First-principles data

At the r2SCAN level, orthorhombic Sc4RuRh3 (Pmmm) shows a shear modulus μ of 68.5 GPa, an E-modulus of 179 GPa, a Poisson's ratio of 0.30, a mass density of 7.44 g/cc, a bulk modulus B of 152 GPa and a universal anisotropy index A^U of 0.21.
According to r2SCAN, La5Sc (Cmmm) has a ρλ product along the least favorable axis of 25.9 ×10⁻¹⁶ Ω m² and a spin polarization of the current of 11 %.
According to r2SCAN, Ca5Si2P (I4/mcm) has an elastic stiffness constant C11 of 105 GPa, an elastic stiffness constant C12 of 20.9 GPa, an elastic stiffness constant C13 of 25.2 GPa, an elastic stiffness constant C33 of 66.5 GPa, an elastic stiffness constant C44 of 30.8 GPa and an elastic stiffness constant C66 of 42.5 GPa.
According to r2SCAN, rhombohedral Sc4ZnGaAl2 (R-3m) has a L* value of 81, an a* coordinate in CIELAB color space of -1, a b* of 4 and a chroma (C*ab) of 4.